| Crystal | Symmetry | System | Functional | Remark | Result |
|---|---|---|---|---|---|
| hydrogen-terminated 4H-SiC(000-1) surface | - | reaction NH2(g) + H* → NH3(g) (abstraction by a radical) at a surface C atom, cell area 0.98 nm² | RPBE//r²SCAN+rVV10 | r2SCAN+rVV10 missed its lab check on barriers | activation barrier (from the adsorbed state) 0.07 eV; transition-state energy (relative to the separated reactants) 0.10 eV; reverse barrier (from the adsorbed products) 0.62 eV; overall barrier (largest rise from any state to a later one, desorption included) 0.10 eV |
| non-crystalline Nb2O5 | - | reaction Nb-O + CH3OH → Nb-OCH3 + H-O of one molecule with one Nb-O bond, for the bond that gave the lowest TS in the search | r²SCAN+rVV10 | barely checked against measurements; a learned potential made the glass; probably about 0.2 eV too low, to judge by coupled cluster on molecules; the search is unsure in glasses with a metal; the attacked bond doesn't fully break | activation barrier (from the molecule's lowest state beside the bond) 0.28 eV |
| F on O's site in amorphous In-Ga-Zn oxide (In:Ga:Zn = 5:1:6) | - | - | DD-PBE0 | a learned potential made the glass; not checked against measurements; some of the neutral vacancies are shallow in r2SCAN, and may ionise in a larger cell | standard deviation over sites of the Fermi level, counted upwards from the conduction band minimum, at which the ion takes two electrons and parts into a neutral O vacancy and a distant ion (charge +1) 0.29 eV |
| Mo(C6H6)(CO)2 + SiH2Cl2 → Mo(SiH2Cl)(C6H6)Cl(CO)2 (gas phase, oxidative addition) | - | - | ωB97X-D3(BJ) | the path may end in a higher isomer of the product | reaction entropy at 298 K and 1 bar -176.7 J/(mol K); zero-point contribution to the reaction enthalpy 6.0 kJ/mol |
| Si(110) with H beyond one per top Si atom, the excess being 4.8 per nm² | - | recoil ejection of H from the surface, outermost H coordinated to 1 Si of the surface, kicked straight out along the normal, lateral cell area 1.25 nm², 0 K | r2SCAN | on a coarse k-mesh that may miss the band edges | calculated band gap of the slab (before the kick) 2.16 eV |
| aqueous cleavage of the Ga-O bond of Ga(OH)2(H2O)-OZn(OH)(H2O)2 (a cluster model of an oxide of In, Ga, Zn or Sn, such as IGZO or ITO) by OH⁻ | - | 1 M etchant, +3 explicit H2O, hydrolytic cleavage | r²SCAN-D4/SMD//B3LYP-D4 | this method missed its lab check; the metal has fewer neighbors than in many solids, so may react far more easily than its film; the metal may hold too few waters; ωB97M-V's barriers on metals are below measured ones; forms with a further bridge, which can be much lower, were left out | Gibbs energy barrier at 25 °C (largest rise from the reactants or any minimum reached first) 24.8 kJ/mol; log10 of the Eyring rate per bond in s⁻¹ (25 °C, 1 mol/L of etchant) 8.5 |
| buckled-dimer Si0.5Ge0.5(100)p(2×2) surface without adsorbates | - | surface Ge atom (bonded to 2 Si and Ge, and to Zr of the adsorbate; 0.2 Å below the adsorbate-free surface's top heavy atom; one of 2 alike) beside intact adsorbed ZrCl4, 0.82 nm⁻² coverage | r²SCAN ΔSCF on r²SCAN+rVV10 geometries | its lab check passed, but had no case like this; one random arrangement of the alloy; a 3p hole stands in for the 3d one | core-level Ge 3d5/2 binding energy (from the vacuum level of the adsorbate-free surface, calibrated to one measured line) 33.46 eV; core-level Ge 3d5/2 binding-energy shift (relative to the substrate's own line) -0.46 eV; initial-state part of the Ge 3d5/2 shift (relative to the substrate's own line) -0.44 eV; final-state (screening) part of the Ge 3d5/2 shift (relative to the substrate's own line) -0.02 eV |
| interstitial Zn near the interface of amorphous SiO2 on amorphous InGaZnO4 (model 2) | - | 3.9 Å into the amorphous SiO2 from interface 2, bonded to 3 O at charge +2, unbonded at charge 0 | HISS | one site in one model; one charge is only metastable; not converged with the cell's size; its depth differs with its charge; the same calculation in HSE06 missed its lab check | transition level above valence band of amorphous InGaZnO4 (+2/+1) 4.85 eV; transition level above valence band of amorphous InGaZnO4 (+2/0) 4.46 eV |
| diffusion of the O vacancy along the (100) twin boundary in monoclinic ZrO2 | - | charge 0 | DD-PBE0 | the same calculation in r2SCAN missed its lab check; a carrier is delocalized, so it depends on the cell's size; not relaxed in its magnetic state | migration barrier in the easiest direction minus the bulk's -0.15 eV; migration barrier in the easiest direction minus the bulk's, plus the segregation energy -0.12 eV |
| MoH(O)2Br + SiH4 → MoH2(O)2 + SiH3Br TS (ligand exchange, gas phase) | - | singlet pathway | ωB97X-D3(BJ) | - | magnitude of the imaginary frequency 235 cm-1; Mo-Si distance (additional bond between the two reactants) 3.03 Å; Mo-Si Mayer bond order (additional bond between the two reactants) 0.26; total Hirshfeld charge on the first reactant's atoms -0.03 e |
| zinc-blende GaP | F-43m | Re on Ga's site, charge 0, atom: Ga with 4 P at 2.36 to 2.38 Å, 3.9 Å from the defect | HSE06 ΔSCF on r²SCAN geometries | such values missed their lab check, which had only other elements; one k-point can split like atoms by about 0.3 eV | core-level Ga 2p binding-energy shift (relative to the perfect crystal) -0.11 eV |
| ligand detachment step from Ru(C6H6)(chd)* to chd* + Ru(C6H6)* at the Ru(10-11) surface | - | chd: 1,3-cyclohexadiene | RPBE//rev-vdW-DF2 | this method puts whole depositions too far uphill; an adsorbate's ring lies on the surface, and has nearly left its metal | reaction energy (each species adsorbed separately) -1.51 eV |
| AlN | - | substitutional Zn impurity at the Al site next to an Al vacancy (Zn_{Al}–V_{Al}), charge -1, spin 3/2, about Cs symmetry, nucleus: Al with 4 N at 1.83 to 1.90 Å, 3.86 Å from the atom with the most spin, mean of 2 alike | PBEsol on HSE06 geometries | the isotropic part lacks core polarization | isotropic ²⁷Al hyperfine coupling a -6.52 MHz; axial ²⁷Al hyperfine coupling b (A∥ = a + 2b) 0.35 MHz |
| polar o-Hf0.5Zr0.5O2 co-doped on the cation sublattice with Y (12.5%) and Mo (6.25%) | - | stress-free, one Hf13Zr13Y4Mo2O64 SQS, monodomain, 1 = long axis, 3 = polarization direction with fluorite as the nonpolar reference | r2SCAN | not checked against measurements | piezoelectric constant d33 -2.8 pm/V; piezoelectric constant d31 -7.9 pm/V; piezoelectric constant d32 -1.9 pm/V; piezoelectric constant d15 -5.9 pm/V; piezoelectric constant d24 7.7 pm/V; piezoelectric constant d33,f of a clamped film (along c) -5.11 pm/V |
| hydroxylated m-HfO2(-111) termination (per nm²: 2.3 terminal OH, 2.3 μ-OH, 2.3 H2O) | - | surface Hf atom (bonded to 6 O, and to O of the adsorbate; 2.0 Å below the adsorbate-free surface's top heavy atom) beside intact adsorbed Mo(CO)6, 0.76 nm⁻² coverage | r²SCAN ΔSCF on r²SCAN+rVV10 geometries | its lab check passed, but had no case like this; its calibration, in a metal, may not carry over; less sure for a transition metal in a compound | core-level Hf 4f7/2 binding energy (from the vacuum level of the adsorbate-free surface, calibrated to one measured line) 21.16 eV |
| reaction Mo(N(CH3)2)4* + O* → Mo(CH3NCH2)(N(CH3)2)3* + OH* on Mo(321) precovered with 10.8 O per nm² | - | supercell area of 1.67 nm² | harmonic transition-state theory on optB88-vdW//rev-vdW-DF2 | the same calculation in rev-vdW-DF2 missed its lab check on clean surfaces' barriers; the layer rearranges into a higher form than its reference, and a lower one may exist; may be too fast, as any rise to the separated fragments isn't counted | log10 of the forward rate constant in s⁻¹ (200 °C, per site at unit coverages) 0.1; log10 of the forward rate constant in s⁻¹ (300 °C, per site at unit coverages) 2.4; log10 of the forward rate constant in s⁻¹ (400 °C, per site at unit coverages) 4.0 |
| GaAl7N8 | Cm | interstitial Pt, an ordered alloy | HSE06 | - | distance from the Pt atom to its nearest neighbour, N (charge +4) 2.07 Å; distance from the Pt atom to its nearest neighbour, N (charge +3) 2.13 Å; distance from the Pt atom to its nearest neighbour, N (charge +2) 1.89 Å; distance from the Pt atom to its nearest neighbour, N (charge +1) 1.94 Å; distance from the Pt atom to its nearest neighbour, N (charge 0) 1.97 Å; distance from the Pt atom to its nearest neighbour, N (charge -1) 2.00 Å |
| a-In–Ga–Zn–O with cation ratio In:Ga:Zn = 1:1:2 | - | H atom (neighbours Zn at 1.64 Å (which has 3 O), Zn at 1.78 Å (4 O); nearest O at 2.44 and 2.52 Å) at an O vacancy with one H 2.1 Å away (charge -1; as H on metal; the missing O was bonded to 2 Ga and 1 Zn; the metals nearest to the vacant site are Ga at 1.4 Å, Ga at 1.4 Å, Zn at 2.1 Å, In at 3.1 Å and Zn at 3.1 Å) | r2SCAN | such values missed their lab check, which had only other elements; a learned potential made the glass; metals trap two of the electrons, and in HSE06 such forms are almost never as stable as charge +1; the sign means little, as η is near 1 | quadrupole coupling C_Q of ²H 0.039 MHz; field-gradient asymmetry η 0.91 |
| bixbyite In2O3 | Ia-3 | substitutional N impurity at the O site next to an In vacancy (N_{O}–V_{In}), charge +2, C1 symmetry, further mode above the host's phonon bands: the 3rd highest of 4 calculated, largest on an O with 3 In as neighbours | r2SCAN | the defect has a further local mode, which wasn't calculated | harmonic wavenumber 658 cm-1 |
| HNMe2 adsorbed on chlorinated α-Al2O3(0001), with 5.1 terminal Cl and 5.1 bridging OH per nm² | - | coverage 0.73 per nm², reacted: C2H8N (with H from the surface, unbound) | HSE06-D3//r²SCAN+rVV10 | not checked against measurements; other products may be lower | reactive adsorption energy from the gas (negative if exothermic) -2.10 eV |
| Al(CH3CH(CH2)CH3)3Cl(ad) → Al(CH3CH(CH2)CH3)3(ad) + Cl(ad) on RuAl(100) (Al-terminated) | - | - | harmonic transition-state theory on optB88-vdW//rev-vdW-DF2 | the same calculation in rev-vdW-DF2 missed its lab check on barriers | log10 of the backward rate constant in s⁻¹ (300 °C, per site at unit coverages) 5.7 |
| adsorbate-free wurtzite-structure ZnO(10-10) | - | ordered monolayer of the amine C18H39N (R-NH2 → RNH2*, R = octadecyl), 3.98 molecules/nm², 2 per cell | BEEF-vdW on rev-vdW-DF2 geometries | this kind of calculation missed its lab check; such changes were mostly too negative | change in work function on coating (the step in the vacuum level, with no band bending) -2.42 eV |
| Ge-doped InSb (F-43m, 4.5×10²⁰ cm⁻³, 3.12% of Sb sites substituted) | - | neutral dopant superlattice, r2SCAN+rVV10 cell parameters of the undoped host | r2SCAN | not checked against measurements | change from spin-orbit coupling in the Fermi level's depth in the band (undoped host with as many holes in rigid bands) 0.161 eV |
| insertion reaction W(CH3)6 + SiCl2 → W(SiCl2CH3)(CH3)5 in the gas phase | - | - | transition-state theory with Eckart tunneling on r²SCAN-D4//ωB97X-D3(BJ) (ωB97X-V for some structures) | the same calculation in ωB97M-V missed its lab check on rates; overstated, as the saddle lies below the reactants; may be far slower at low pressure | log10 of the rate constant in cm³ molecule⁻¹ s⁻¹ (100 °C, high-pressure limit) -14.4; log10 of the rate constant in cm³ molecule⁻¹ s⁻¹ (200 °C, high-pressure limit) -14.6; log10 of the rate constant in cm³ molecule⁻¹ s⁻¹ (300 °C, high-pressure limit) -14.7; log10 of the rate constant in cm³ molecule⁻¹ s⁻¹ (400 °C, high-pressure limit) -14.8 |
| amorphous indium zinc oxide with an atomic In:Zn ratio of 2:1 | - | O atom (bonded to 3 In and 1 Zn; 3.08 Å from the defect) at an O vacancy (charge 0; the missing O was bonded to 1 In and 2 Zn; nearest metals Zn at 1.7 Å, In at 1.8 Å, Zn at 2.4 Å, In at 3.5 Å and In at 3.5 Å) | HSE06 on r²SCAN geometries | such values missed their lab check; a learned potential made the glass; includes a lasting rearrangement of the glass | quadrupole coupling C_Q of ¹⁷O 3.71 MHz |
| chlorine substituting for oxygen in amorphous indium zinc oxide with In:Zn = 1:3 | - | O site with initial bond lengths O–In = 2.08, 2.11, 2.35 Å and O–Zn = 2.15 Å | HSE06 (relaxed in HSE06) | a learned potential made the glass; not checked against measurements; one site in one model; includes a lasting rearrangement of the glass | Fermi level, counted upwards from the conduction band minimum, at which the ion takes two electrons and parts into a neutral O vacancy and a distant ion (charge +1) 0.33 eV |
| bis(cyclopentadienyl)ruthenium adsorbed on a bare Ta(110) slab | - | molecularly adsorbed at 0.81 per nm² | vdW-DF2 | the same calculation in r2SCAN+rVV10 missed its lab check; partly dissociated, with a bond stretched by over 18% | adsorption energy (negative if bound) -2.21 eV |
| regular Si–O bond in the interfacial region of SiO2 on 4H-SiC(11-20) | - | 0.2 Å into the 4H-SiC from interface 1, total charge 0, reaction: Si-O + H2O → Si-OH + H-O | HSE06 | one path at one site in one model; may include a change elsewhere in the stack; the products have a lower arrangement; not checked against measurements | energy of the final state relative to the neutral site alone and H2O in the gas 1.93 eV |
| a single Mn adatom at an A step (with a square microfacet) of Pt(111) | - | - | PBEsol | the same calculation in r2SCAN+rVV10 missed its lab check on metal adatoms | adsorption energy at the step's foot, from the free atom (negative if bound) -5.315 eV |
| rutile-structured SnO2(110) after surface fluorination to 9.3 F/nm² | - | reaction Sn* + 4 F* + 4 Ga(NMe2)3(g) → Sn vacancy + Sn(NMe2)4(g) + 4 GaF(NMe2)2(g) at a top Sn atom (originally bonded to 5 O and 1 F), 1.29 nm² supercell | RPBE//r²SCAN+rVV10 | r2SCAN+rVV10 missed its lab check on which materials etch; sensitive to the slab's thickness | overall reaction energy per atom removed 1.97 eV |
| bare Ge(100), with buckled dimers (p(2×2)) | - | C atom (bonded to H, O and 2 C) of intact adsorbed AlMe2(OiPr), coverage 0.78 per nm² | HSE06 ΔSCF on r²SCAN+rVV10 geometries | its lab check passed, but had no case like this | core-level C 1s binding energy (from the vacuum level of the adsorbate-free surface, calibrated to one measured line) 291.29 eV |
| β-Ga2O3 | - | substitutional Li impurity at the Ga site next to a substitutional Ti impurity at the Ga site (Li_{Ga}–Ti_{Ga}), charge +2, spin 3/2, on the Ga site with 4 O at a mean 1.84 Å and the Ga site with 6 O at a mean 2.00 Å, about Cs symmetry, nucleus: Ga with 6 O at 1.93 to 2.05 Å, 2.03 Å from the atom with the most spin, mean of 2 alike | HSE06 | the ground state is unsure; the isotropic part lacks core polarization | isotropic ⁶⁹Ga hyperfine coupling a -20.9 MHz; axial ⁶⁹Ga hyperfine coupling b (A∥ = a + 2b) -0.24 MHz |